DFT results

formula	symmetry	case	functional	defect formation energy [eV]
In2Al2N3P	No. 6	neutral In antisite on the P site (InP), 32-atom supercell, elemental reference states	PBEsol	1.10